C8H6ClN3O2S4 (space group P-1) was studied in r2SCAN+rVV10, where its E(VB) − E(VB−1) equals 0.00 eV.
C8H8N2O4S2 (space group P21/c) was studied in r2SCAN+rVV10 shifted to the HSE06 gap, where its lowest photon energy with direct absorption coefficient α_dir ≥ 1 μm⁻¹ equals 4.03 eV, its computed absorption onset relative to the band gap equals 0.09 eV, its lowest photon energy with direct absorption coefficient α_dir ≥ 10 μm⁻¹ equals 4.72 eV, its direct-transition absorption coefficient α(589 nm) equals 0.00 per μm and its photovoltaic efficiency limit of a 0.5 μm film from direct optical transitions equals 0.0 %.
Within r2SCAN+rVV10 shifted to the HSE06 gap, C₆H₈N₁₀S₂Zn (space group P-1) is found to have a refractive index at 589 nm in a direction 34° from the a axis of 1.70, a refractive index n at 23° from [010] (λ = 589 nm) of 1.96 and a refractive index at 589 nm at 25° to the c axis of 2.00.
Within DFT-r2SCAN, BaNb(PO₄)₂ (space group C2/m) is found to have an electron effective mass mn* (density of states) of 5.5 m0, an effective conduction band density of states (300 K) of 3.2e+20 cm^-3, an energy difference from the first conduction band to the next with the same spin of 0.09 eV, an effective mass (holes) of 16 m0, a density of states effective mass of holes of 20 m0 and an effective density of states at the valence band edge at 300 K of 2.3e+21 cm^-3.
Within DFT-r2SCAN, Co₂FeSi (space group P4/mmm) is found to have a plasma energy ħω_p of 5.16 eV, a r.m.s. Fermi speed of 6.76 ×10⁵ m/s, an electrical resistivity times electron MFP of 13.9 ×10⁻¹⁶ Ω m², a minimum plasma energy ħω_p of 5.10 eV, a largest intraband plasma frequency of 5.19 eV and a figure of merit ρλ along the optimal transport axis of 12.7 ×10⁻¹⁶ Ω m².
MgMn₂Ge₄O₁₂ (space group C2) was studied in r2SCAN+U, where its electric field gradient Vzz at Mg equals 1.57 ×10²¹ V/m², its electric field gradient asymmetry η at the magnesium nucleus equals 0.93, its magnitude of e²qQ/h at the Mg site equals 7.56 MHz and its highest ν_NQR(Mg) equals 2.02 MHz.
NaPbPdF₆ (space group P4₂nm) was studied in DFT-r2SCAN, where its average Bader volume per Na atom equals 8.7 Å³, its average Bader volume per Pb atom equals 22.1 Å³, its average Bader volume per Pd atom equals 12.7 Å³ and its average Bader volume per F atom equals 16.5 Å³.
Sr6Mg5In (space group Cmmm) was studied in DFT-r2SCAN, where its stiffness coefficient c11 equals 47.4 GPa, its stiffness coefficient c12 equals 1.8 GPa, its stiffness coefficient c13 equals 17.7 GPa, its stiffness coefficient c22 equals 46.1 GPa, its stiffness coefficient c23 equals 18.1 GPa and its stiffness coefficient c33 equals 31.0 GPa.
Ba₂GaAlTe₅ (space group Cmc2₁) was studied in r2SCAN+rVV10, where its average Bader volume per Ba atom equals 28.2 Å³, its average Bader volume per Ga atom equals 17.7 Å³, its average Bader volume per Al atom equals 9.6 Å³ and its average Bader volume per Te atom equals 44.3 Å³.
Within DFT-r2SCAN, PdGeRuO₆ (space group P4₂nm) is found to have an average QTAIM charge of Pd of 1.56 e, an average QTAIM charge of Ge of 2.55 e, an average QTAIM charge of Ru of 1.98 e and an average QTAIM charge of O of -1.02 e.
Within DFT-r2SCAN, HfVAl (space group Cmcm) is found to have a plasma energy ħω_p of 2.66 eV, a r.m.s. Fermi speed of 2.85 ×10⁵ m/s, an electrical resistivity times electron MFP of 21.5 ×10⁻¹⁶ Ω m², a minimum plasma energy ħω_p of 1.95 eV, a largest intraband plasma frequency of 3.11 eV and a figure of merit ρλ along the optimal transport axis of 16.5 ×10⁻¹⁶ Ω m².
Within r2SCAN+rVV10, Zn2ICl3 (space group Pmm2) is found to have an occupation n_3d per Zn atom of 10, a DOS-weighted average of E − E_VBM over occupied Zn 3d states of -7.07 eV, an occupation n_5p per I atom of 5.5, a DOS-weighted average of E − E_VBM over occupied I 5p states of -2.37 eV, an occupation n_3p per Cl atom of 5.7 and a DOS-weighted average of E − E_VBM over occupied Cl 3p states of -3.73 eV.